## rock-salt GdN
r²SCAN results
elongation of the equilibrium morphology: 1
equilibrium morphology flatness: 1
fraction of the Wulff shape covered by the predominant {hkl} family: 100 %
average surface energy of the equilibrium crystal shape: 1.01 J/m^2
formation energy of a 5 nm nanoparticle: -1.634 eV per atom
sphericity of the Wulff shape: 0.81

## epsilon-NbN
r²SCAN results
elongation of the equilibrium morphology: 1.65
equilibrium morphology flatness: 1
average surface energy of the equilibrium crystal shape: 1.75 J/m^2
formation energy of a 5 nm nanoparticle: -0.936 eV per atom
sphericity of the Wulff shape: 0.91

## tetragonal SrEuF₄ (P4/mmm, tetragonal)
r²SCAN results
elongation of the equilibrium morphology: 1
equilibrium morphology flatness: 1
fraction of the Wulff shape covered by the predominant {hkl} family: 100 %
average surface energy of the equilibrium crystal shape: 0.43 J/m^2
formation energy of a 5 nm nanoparticle: -4.102 eV per atom
sphericity of the Wulff shape: 0.85

## GdCl3 (P63/m)
r²SCAN results
elongation of the equilibrium morphology: 3.05
equilibrium morphology flatness: 1
average surface energy of the equilibrium crystal shape: 0.16 J/m^2
formation energy of a 5 nm nanoparticle: -2.566 eV per atom
sphericity of the Wulff shape: 0.80
proportion of the equilibrium crystal habit covered by {0001} faces: 0.0 %

## orthorhombic LiIn(CN₂)₂ (Pbcn, orthorhombic)
r²SCAN results
elongation of the equilibrium morphology: 1.83
equilibrium morphology flatness: 1.02
fraction of the Wulff shape covered by the predominant {hkl} family: 24 %
average surface energy of the equilibrium crystal shape: 0.62 J/m^2
formation energy of a 5 nm nanoparticle: -0.230 eV per atom
sphericity of the Wulff shape: 0.89

## tetragonal BaNd₂CoS₅ (I4/mcm, tetragonal)
r²SCAN results
elongation of the equilibrium morphology: 1
equilibrium morphology flatness: 1.1
fraction of the Wulff shape covered by the predominant {hkl} family: 31 %
average surface energy of the equilibrium crystal shape: 0.71 J/m^2
formation energy of a 5 nm nanoparticle: -1.870 eV per atom
sphericity of the Wulff shape: 0.96

## B2 NpAs
r²SCAN results
elongation of the equilibrium morphology: 1
equilibrium morphology flatness: 1
sphericity of the Wulff shape: 0.95
proportion of the equilibrium crystal habit covered by {100} faces: 0.0 %

## rhombohedral Na₂TiTeO₆ (R3, rhombohedral)
r²SCAN results
elongation of the equilibrium morphology: 1

## tetragonal ThCuAsO (P4/nmm, tetragonal)
r²SCAN results
elongation of the equilibrium morphology: 1
equilibrium morphology flatness: 1.15
fraction of the Wulff shape covered by the predominant {hkl} family: 72 %
average surface energy of the equilibrium crystal shape: 1.10 J/m^2
formation energy of a 5 nm nanoparticle: -1.959 eV per atom
sphericity of the Wulff shape: 0.90

## PbFCl-type LaSF
r²SCAN results
elongation of the equilibrium morphology: 1
equilibrium morphology flatness: 1.19
fraction of the Wulff shape covered by the predominant {hkl} family: 41 %
average surface energy of the equilibrium crystal shape: 0.72 J/m^2
formation energy of a 5 nm nanoparticle: -3.348 eV per atom
sphericity of the Wulff shape: 0.93